DFT results

HSE run on nickel perrhenate in P-3, no. 147, 120-degree spiral spin configuration finished: total magnetic moment per atom = 0.0 μ_B/atom